Calculated properties

BaAgAuSe2 (Cmme); r2SCAN+rVV10; asymmetry parameter η of the Ba EFG tensor: 0.05
PdPt2B (No. 63); r2SCAN; asymmetry parameter η of the B EFG tensor: 0.37
LiLaGe (No. 189); r2SCAN; asymmetry parameter η of the Li EFG tensor: 0.30; Li quadrupolar coupling constant CQ (absolute value): 0.049 MHz; position of the highest-frequency peak in the lithium NQR spectrum: 0.025 MHz
Sr3LaAu4 (Im-3m); r2SCAN; asymmetry parameter η of the Au EFG tensor: 0.00; Au quadrupolar coupling constant CQ (absolute value): 37.3 MHz; position of the highest-frequency peak in the gold NQR spectrum: 18.6 MHz